DFT results

With r2SCAN+D3(BJ), we obtain for the (100) surface of tetragonal ordered GaP0.2As0.8 (I-4m2) (d_slab = 6.0 Å) an E_vac − E_CBM of 4.79 eV.